Simulation summary

At the r2SCAN level, Mg8RuZn2 (C2/m) shows a nearest neighbours (Mg–Ru) of 2.70 Å, a nearest neighbours (Mg–Zn) of 2.76 Å and a nearest neighbours (Mg–Mg) of 2.88 Å.